First-principles data

| Formula | System | Functional | Remark | Mean bond length of surface oxygen with 3 cation neighbours [Å] | Mean Bader charge of 3-coordinate oxygen at the surface [e] |
|---|---|---|---|---|---|
| t-HfO2 (101) slab in vacuum (P42/nmc, 3 cation layers) | Miller indices refer to a 3.6 × 3.6 × 5.2 Å cell, 4 O per 45 Å² cell on each surface replaced by 2 F each | r2SCAN+rVV10 | not checked against measurements; it may have no barrier to the lower form; only metastable | 2.14 | -1.32 |
| t-Hf0.5Zr0.5O2 (100) slab in vacuum (P42/nmc, 8 cation layers) | layered order with alternate Hf and Zr planes, 3.6 × 3.6 × 5.2 Å reference cell for indices, 1×2 in-plane repeat, no surface passivation | r2SCAN+rVV10 | not checked against measurements; the film left that phase as it relaxed, and what it became depends on the search | 2.15 | -1.31 |